Calculated properties

MgSc2SnO6 (R3) was studied in r2SCAN, where its electron effective mass equals 0.57 electron masses.